Relaxed structures from a DFT study of Al on Si's site next to La on Hf's site in HfSiO4 (I41/amd)

They can include metastable forms, forms that only their symmetry keeps from distorting, and reference structures, such as a clean host or a free molecule. Many lattices were held, and may come from another functional. Learned potentials proposed many of the starting structures, and made any amorphous part.

A supercell with the defect (1 Al, 29 Hf, 1 La, 120 O and 29 Si atoms, charge -1, net moment 1 μB), relaxed in HSE06:
180
Lattice="9.8718 3.2906 8.9562 3.2906 -9.8718 -8.9562 -3.2906 9.8718 -8.9562" pbc="T T T"
O -0.009 0.44 -16.763
Si 0.003 1.643 -15.67
O 1.048 -1.651 -15.303
O 1.208 1.656 -14.578
Hf 3.297 1.664 -14.17
O 3.316 -0.359 -13.591
O 0.015 3.717 -13.101
Hf 0.002 1.635 -12.688
Si 3.289 -1.646 -12.615
O 2.063 1.685 -12.257
O 4.505 1.71 -12.252
O 2.059 -4.977 -12.247
O 2.052 -1.651 -11.561
O 4.485 -1.636 -11.516
Si 3.288 -4.951 -11.188
Si 3.284 1.657 -11.188
Hf 0.005 4.926 -11.207
O -0.006 0.42 -10.799
O -0.013 2.845 -10.781
O 6.587 2.876 -10.769
O 6.571 0.446 -10.722
O 3.296 -6.156 -10.095
O 3.299 -3.732 -10.112
O 3.287 0.441 -10.11
O 3.276 2.864 -10.096
Hf 3.292 -8.233 -9.703
Hf 3.287 -1.642 -9.687
Si -0.007 1.622 -9.709
Si 6.571 1.672 -9.68
Hf 3.297 4.927 -9.709
O 1.207 -1.654 -9.279
O 5.36 -1.641 -9.255
O -1.211 4.898 -9.311
O 1.212 4.903 -9.313
O 5.373 4.934 -9.288
O -1.297 8.23 -8.794
O 5.381 -4.917 -8.616
O 1.21 1.597 -8.638
O 5.347 1.679 -8.612
O 7.78 1.675 -8.599
Hf 3.336 -4.943 -8.227
Si 6.59 -1.626 -8.208
Hf 3.272 1.654 -8.209
Si 0 4.817 -8.227
Si 6.591 4.939 -8.215
O 3.31 6.146 -7.857
O 3.305 -7.01 -7.79
O 3.28 -2.868 -7.797
O 3.279 -0.429 -7.799
O 3.276 3.729 -7.789
O 0 3.586 -7.183
O 6.599 -2.834 -7.122
O 6.576 -0.412 -7.13
O 6.565 3.734 -7.125
O -0.005 5.949 -7.093
O 6.643 6.151 -7.14
Hf 6.611 -4.895 -6.704
Si 3.283 -1.646 -6.727
Hf -0.007 1.599 -6.716
Hf 6.539 1.659 -6.719
Si 3.29 4.964 -6.727
La 0.068 8.224 -6.726
O 2.412 8.288 -6.541
O 2.142 -4.96 -6.32
O 4.544 -4.929 -6.306
O 2.06 1.64 -6.312
O 8.542 1.646 -6.262
O 4.477 1.661 -6.312
O 4.812 7.978 -6.066
O 4.501 -1.646 -5.658
O 8.663 -1.634 -5.655
O 2.067 -1.648 -5.649
O 8.655 4.93 -5.637
O 2.081 4.953 -5.639
O 4.507 4.973 -5.649
Si 3.343 -4.946 -5.226
Hf 6.583 -1.627 -5.245
Si 9.779 1.641 -5.221
Si 3.269 1.658 -5.23
Hf 0.01 4.915 -5.212
Hf 6.571 4.928 -5.232
Al 3.348 8.211 -5.137
O 6.593 -6.133 -4.816
O 6.596 -3.703 -4.8
O -0.009 0.418 -4.804
O 6.537 0.437 -4.808
O -0.004 2.844 -4.819
O 6.536 2.874 -4.808
O 6.588 7.03 -4.822
O 0.029 6.937 -4.633
O 3.306 -3.725 -4.171
O 3.28 0.433 -4.173
O 9.874 -3.72 -4.141
O 9.84 0.43 -4.133
O 3.277 2.862 -4.144
O 9.842 2.855 -4.14
O 3.216 6.962 -3.995
O 3.281 9.487 -4.01
Hf 3.274 -1.642 -3.771
Si 6.592 -4.928 -3.731
Hf 9.875 -1.647 -3.739
Si -0.006 1.641 -3.732
Si 6.557 1.655 -3.736
Hf 3.283 4.962 -3.695
Si 6.592 8.251 -3.73
O 5.356 -1.644 -3.356
O 7.797 -1.633 -3.372
O 1.201 -1.636 -3.326
O 1.216 4.864 -3.297
O 5.37 4.947 -3.323
O 7.79 4.95 -3.329
O 7.802 -4.95 -2.651
O 5.371 -4.936 -2.66
O 1.207 1.641 -2.654
O 5.351 1.654 -2.652
O 7.78 1.668 -2.667
O 5.377 8.229 -2.659
O 7.807 8.213 -2.659
Si 6.583 -1.642 -2.303
Hf 3.281 1.656 -2.256
Hf 9.875 -4.94 -2.242
Hf 9.861 1.641 -2.24
Si 6.58 4.946 -2.242
Hf 3.276 8.234 -2.22
O 3.253 -2.872 -1.909
O 3.259 -0.418 -1.907
O 9.836 -2.862 -1.818
O 9.846 -0.435 -1.82
O 3.312 3.725 -1.808
O 3.307 6.155 -1.771
O 6.621 -2.872 -1.244
O 6.614 -0.414 -1.241
O 6.577 3.728 -1.165
O 6.586 6.153 -1.157
O 6.54 10.294 -1.18
Si 3.242 -1.646 -0.85
Hf 6.577 1.662 -0.761
Hf 6.582 8.228 -0.752
Si 9.856 -1.648 -0.743
Si 3.313 4.937 -0.725
O 2.078 1.69 -0.35
O 8.655 1.654 -0.35
O 11.09 -4.934 -0.341
O 4.503 1.668 -0.345
O 4.515 8.234 -0.324
O 4.556 -1.652 0.081
O 11.105 -1.646 0.306
O 8.648 4.884 0.32
O 4.529 4.956 0.348
O 8.659 -1.639 0.373
Hf 6.536 -1.643 0.579
Si 9.86 1.631 0.74
Si 3.289 1.759 0.735
Hf 6.565 11.517 0.744
Hf 6.59 4.934 0.753
O 6.636 0.443 1.092
O 6.582 9.433 1.143
O 6.571 2.859 1.163
O 6.605 7.009 1.16
O 9.87 0.411 1.813
O 9.854 2.829 1.832
O 3.303 2.984 1.789
O 3.271 0.624 1.865
Hf 10.016 -1.642 2.198
Si 6.581 1.621 2.224
Si 6.595 8.228 2.234
O 7.799 4.922 2.653
O 5.383 4.955 2.661
O 5.372 1.63 3.314
O 7.796 1.595 3.304
O 7.795 8.216 3.333
Hf 9.856 1.638 3.737
Si 6.593 4.933 3.74
O 9.954 -0.415 4.147
O 6.595 3.722 4.814
Hf 6.57 1.621 5.254
O 8.651 1.645 5.623
O 8.654 4.951 6.304
Si 9.856 1.647 6.712
O 9.825 2.87 7.779
